At the LAK on r2SCAN geometries level, an O atom (bonded to 2 In, 1 Ga and 1 Zn; 3.05 Å from the defect) at an O vacancy (charge 0; the missing O was bonded to 2 In and 1 Zn; nearest metals Zn at 1.6 Å, In at 1.9 Å, In at 1.9 Å, Ga at 3.3 Å and Zn at 3.6 Å) in amorphous InGaZnO4 quenched at 3 K/ps (remark: such values missed their lab check; a learned potential made the glass) shows a quadrupole coupling C_Q of ¹⁷O of 2.58 MHz.
At the r2SCAN ΔSCF on r2SCAN+rVV10 geometries level, a C atom (in C10H18HfNO; bonded to H, 2 C and Hf; one of 5 alike) of the adsorbed product of the step O-Hf(C5H5)(NMe2)2* + iPrOH → O-Hf(C5H5)(NMe2)(OiPr)* + HNMe2 (earlier: HfCp(NMe2)3 binds at O-H and loses NMe2 as HNMe2) on α-cristobalite SiO2(101) with 4.9 single silanols per nm² (coverage 0.61 per nm²) (remark: not checked against measurements; the product may have lower forms) shows a core-level C 1s binding-energy shift (relative to C bonded to H, 2 C and Hf in gaseous HfCp(NMe2)3) of 0.31 eV, an initial-state part of the C 1s shift (relative to C bonded to H, 2 C and Hf in gaseous HfCp(NMe2)3) of 0.80 eV and a final-state (screening) part of the C 1s shift (relative to C bonded to H, 2 C and Hf in gaseous HfCp(NMe2)3) of -0.49 eV.